DFT results

Crystal  Space group  Method  Result
Rb2PaOs3O12  C2  r²SCAN  Os spin moment magnitude (with SOC) 0.59 μB
BiCu3O6  Cmmm  r²SCAN  O spin moment magnitude (with SOC) 0.33 μB; total spin magnetization with SOC 4.00 μB per formula unit
LiMnUSe4  Imma  r2SCAN+rVV10  Mn spin moment magnitude (with SOC) 4.20 μB; U spin moment magnitude (with SOC) 1.59 μB; total spin magnetization with SOC 5.94 μB per formula unit
SnMnMo2N  P4/mmm, tetragonal  r²SCAN  Mo spin moment magnitude (with SOC) 0.37 μB; Mn spin moment magnitude (with SOC) 2.85 μB; total spin magnetization with SOC 1.85 μB per formula unit
IrTaTi2  P42/mmc, tetragonal  r²SCAN  Ti spin moment magnitude (with SOC) 0.33 μB
Cr2WV6  P-1, triclinic  r²SCAN  Cr spin moment magnitude (with SOC) 1.65 μB
Ir2Fe3  C2/m, monoclinic  r²SCAN  Fe spin moment magnitude (with SOC) 3.01 μB
Sn2CrSe4  Pbam, orthorhombic  r²SCAN  Cr spin moment magnitude (with SOC) 2.89 μB; total spin magnetization with SOC 2.53 μB per formula unit
PuYCs2S4  P2/m, monoclinic  r2SCAN+rVV10  Pu spin moment magnitude (with SOC) 4.54 μB; total spin magnetization with SOC 4.84 μB per formula unit
NiPd5Au2  Pbam  r²SCAN  Ni spin moment magnitude (with SOC) 1.23 μB; Pd spin moment magnitude (with SOC) 0.13 μB; total spin magnetization with SOC 1.82 μB per formula unit
Sn2PuNaBr8  P-1, triclinic  r2SCAN+rVV10  Pu spin moment magnitude (with SOC) 4.63 μB; total spin magnetization with SOC 4.85 μB per formula unit
In2Ir2NiFeTi2  P-4m2, tetragonal  r²SCAN  Fe spin moment magnitude (with SOC) 2.46 μB